crystal, space group, case, functional, remark, result
isolated Ga atom on substrate-free 1H-MoS2 single layer with two side-by-side through-thickness S divacancies, -, -, RPBE on r²SCAN+rVV10 geometries, the same calculation in r2SCAN+rVV10 missed its lab check, "E_b at the lowest-energy site, relative to the free atom (positive = bound) 2.10 eV; E_TS (through-sheet penetration, free atom = 0) -0.34 eV; energy of the lowest-energy site referenced to the adatom on the pristine sheet -1.34 eV; energy change from an adatom on the pristine sheet to the transition state for crossing the sheet 0.42 eV"
WAl5, P6_322, 0.2 atomic percent excess tungsten, RPBE + dilute-defect thermodynamics, the same calculation in r2SCAN missed its lab check on diffusion in compounds; a lower path may exist, "effective activation energy for diffusion in the basal plane via the W antisite-vacancy pair at 300 °C (formation + migration) 2.55 eV; Q_2V,eff (⟂ c, 300 °C), E_f,2V + E_m,2V 7.43 eV"
gas-phase abstraction pathway from RhCl3 + CH3 to RhCl2 + CH3Cl, -, -, transition-state theory with Eckart tunneling on PBE0-D3(BJ)//ωB97X-D3(BJ), "not checked against measurements; in ωB97M-V at 300 °C it's limited by collisions, so only an upper bound; a ground state's spin is unsure; needs a change of spin, so may be far slower; overstated, as the saddle lies below the reactants", decadic logarithm of the limiting high-pressure rate coefficient k_∞ (cm³ molecule⁻¹ s⁻¹) for reaction on the doublet surface at 100 °C -9.2; decadic logarithm of the limiting high-pressure rate coefficient k_∞ (cm³ molecule⁻¹ s⁻¹) for reaction on the doublet surface at 200 °C -9.2; decadic logarithm of the limiting high-pressure rate coefficient k_∞ (cm³ molecule⁻¹ s⁻¹) for reaction on the doublet surface at 300 °C -9.1; decadic logarithm of the limiting high-pressure rate coefficient k_∞ (cm³ molecule⁻¹ s⁻¹) for reaction on the doublet surface at 400 °C -9.1
disilicon dinitride oxide, Cmc2_1, "Cu(Si) defect, charge 0, spin 3/2, about C1 symmetry, nucleus: Si with 1 O at 1.61 Å and 3 N at 1.70 to 1.75 Å, 3.11 Å from the atom with the most spin", DD-PBE0 on HSE06 geometries, the isotropic part lacks core polarization, isotropic part of the ²⁹Si hyperfine tensor 10.8 MHz; ²⁹Si anisotropic hyperfine parameter b (with A∥ = a + 2b) -0.31 MHz
bare (111) facet of CuO, -, "reaction Cu* + Hacac(g) → Cu(acac)* + H* (on O) at a top Cu atom (originally bonded to 3 O), 1.39 nm² supercell", r²SCAN+rVV10, not checked against measurements; r2SCAN+rVV10 distorts this crystal's cell, energy change on ligand uptake -2.32 eV
gas-phase reaction CpH → Cp + H, -, -, PBE0-D3(BJ), -, ΔH_298K of reaction 330.7 kJ/mol; entropy of reaction at 298 K and 1 bar 127 J/(mol K)
B1 magnesia, -, "Co(Mg) defect, defects of charge +1 at 1 × 10²⁰ cm⁻³, no scattering by free electrons or holes", r²SCAN + T-matrix and Boltzmann transport, this method missed its lab check on dopants that give free carriers; the defect's scattering is probably a little low, average defect scattering rate of 2 THz phonons from the force-constant difference alone 0.012 ns⁻¹; average defect scattering rate of 3 THz phonons from the force-constant difference alone 0.078 ns⁻¹; average defect scattering rate of 4 THz phonons from the force-constant difference alone 0.41 ns⁻¹; average defect scattering rate of 6 THz phonons from the force-constant difference alone 6.1 ns⁻¹; average defect scattering rate of 8 THz phonons from the force-constant difference alone 41 ns⁻¹; average defect scattering rate of 12 THz phonons from the force-constant difference alone 79 ns⁻¹
a-SiO2 with an OH site density of 4.1 sites/nm², -, "reaction O-H* + Ru(acac)3 → O-Ru(acac)2* + Hacac (Ru(acac)3 = tris(acetylacetonato)ruthenium) at a full inhibitor layer of (dimethylamino)trimethylsilane (bound by SiMe3(NMe2) + H* → SiC3H9* + C2H7N; 2.8 per nm²), less one molecule per cell,, surface cell area 1.45 nm²", optB88-vdW//r²SCAN+rVV10, not checked against measurements; one patch of a glass that a learned potential made; the slab has a lower form; the top may be a constrained point on the way into the layer, E_TS relative to the separated reactants 0.60 eV